First-principles data

Task: estimate the PBE0-D3(BJ)//ωB97X-D3(BJ) result for gaseous Cr(C6H6)⁻ (sextet, in loosely held pieces, anion of: (benzene)chromium).
Answer: electronic energy of the octet relative to the sextet 0.65 eV